compound; case; theory; remark; result
fluorine-doped GeO2 in the rutile (P42/mnm) structure (F on 1.04% of O sites, 7.5×10²⁰ F atoms per cm³); periodically doped with neutral impurities, r2SCAN cell parameters from before doping, excluding SOC; r2SCAN; the same calculation in HSE06 missed its lab check; "calculated change in the band gap (undoped host with as many electrons in jellium) 0.001 eV; rise of the absorption edge (undoped host with as many electrons in jellium) 1.050 eV; optical effective mass (undoped host with as many electrons in jellium) 0.412 m_e; unscreened plasma energy (undoped host with as many electrons in jellium) 1.58 eV"
hexagonal GaN (P63mc) with Zr substituting for 2.78% of the Ga atoms (1.2×10²¹ cm⁻³); periodically doped with neutral impurities, r2SCAN cell parameters from before doping, excluding SOC; HSE06 on r2SCAN geometries; this method missed its lab check; "calculated change in the band gap (undoped host with as many electrons in jellium) -0.132 eV; rise of the absorption edge (undoped host with as many electrons in jellium) 1.437 eV; optical effective mass (undoped host with as many electrons in jellium) 0.436 m_e; unscreened plasma energy (undoped host with as many electrons in jellium) 1.96 eV"
InSb (F-43m) with S on 1.56% of the Sb sites (2.3×10²⁰ cm⁻³); periodic array of neutral dopants, at the undoped r2SCAN+rVV10 lattice, no spin-orbit coupling; r2SCAN; the same calculation in HSE06 missed its lab check; calculated change in the band gap (undoped host with as many electrons in jellium) -0.001 eV
Be-substituted SiGe (F-43m, Ge-site dopant fraction 6.25%, dopant concentration 1.5×10²¹ cm⁻³); atomically ordered alloy, neutral dopants on a regular lattice, r2SCAN cell of the dopant-free crystal, SOC off; TASK on r2SCAN geometries; the same calculation in HSE06 missed its lab check; "calculated change in the band gap (undoped host with as many holes in jellium) 0.070 eV; optical effective mass (undoped host with as many holes in jellium) 0.367 m_e; unscreened plasma energy (undoped host with as many holes in jellium) 3.32 eV"
bulk AlAs (F-43m) in which 1.56% of the arsenic sites are occupied by carbon (impurity density 3.4×10²⁰ cm⁻³); periodically doped with neutral impurities, r2SCAN cell parameters from before doping, excluding SOC; TASK on r2SCAN geometries; the same calculation in HSE06 missed its lab check; "calculated change in the band gap (undoped host with as many holes in jellium) 0.014 eV; optical effective mass (undoped host with as many holes in jellium) 0.540 m_e; unscreened plasma energy (undoped host with as many holes in jellium) 0.934 eV"
crystalline InAlP2 (P-4m2) with 3.4×10²⁰ cm⁻³ of Zn impurities at 3.12% In-site occupancy; atomically ordered alloy, neutral dopants on a regular lattice, r2SCAN cell of the dopant-free crystal, SOC off; LAK on r2SCAN geometries; the same calculation in HSE06 missed its lab check; "calculated change in the band gap (undoped host with as many holes in jellium) 0.013 eV; optical effective mass (undoped host with as many holes in jellium) 0.637 m_e; unscreened plasma energy (undoped host with as many holes in jellium) 0.858 eV"
bulk CdTe (F-43m) in which 3.12% of the cadmium sites are occupied by aluminum (impurity density 4.5×10²⁰ cm⁻³); without spin-orbit coupling, r2SCAN+rVV10 cell size and shape kept as before doping, periodically spaced neutral dopants; r2SCAN; the same calculation in HSE06 missed its lab check; calculated change in the band gap (undoped host with as many electrons in jellium) -0.011 eV
Zn-substituted BAs (F-43m, B-site dopant fraction 6.25%, dopant concentration 2.3×10²¹ cm⁻³); periodically doped with neutral impurities, r2SCAN cell parameters from before doping, excluding SOC; TASK on r2SCAN geometries; the same calculation in HSE06 missed its lab check; "calculated change in the band gap (undoped host with as many holes in jellium) 0.039 eV; optical effective mass (undoped host with as many holes in jellium) 0.343 m_e; unscreened plasma energy (undoped host with as many holes in jellium) 3.03 eV"
Ge-substituted AlP (F-43m, Al-site dopant fraction 6.25%, dopant concentration 1.5×10²¹ cm⁻³); periodically doped with neutral impurities, r2SCAN cell parameters from before doping, excluding SOC; HSE06 on r2SCAN geometries; this method missed its lab check; "calculated change in the band gap (undoped host with as many electrons in jellium) -0.074 eV; optical effective mass (undoped host with as many electrons in jellium) 0.433 m_e; unscreened plasma energy (undoped host with as many electrons in jellium) 2.20 eV"
cubic BN (F-43m) with Si on 1.56% of the B sites (1.3×10²¹ cm⁻³); periodic array of neutral dopants, at the undoped r2SCAN lattice, no spin-orbit coupling; TASK on r2SCAN geometries; the same calculation in HSE06 missed its lab check; "calculated change in the band gap (undoped host with as many electrons in jellium) -0.031 eV; optical effective mass (undoped host with as many electrons in jellium) 0.396 m_e; unscreened plasma energy (undoped host with as many electrons in jellium) 2.15 eV"
CdTe (F-43m) with Br on 1.56% of the Te sites (2.3×10²⁰ cm⁻³); periodic array of neutral dopants, at the undoped r2SCAN+rVV10 lattice, no spin-orbit coupling; TASK on r2SCAN geometries; the same calculation in HSE06 missed its lab check; "calculated change in the band gap (undoped host with as many electrons in jellium) -0.016 eV; rise of the absorption edge (undoped host with as many electrons in jellium) 0.718 eV; optical effective mass (undoped host with as many electrons in jellium) 0.296 m_e; unscreened plasma energy (undoped host with as many electrons in jellium) 1.02 eV"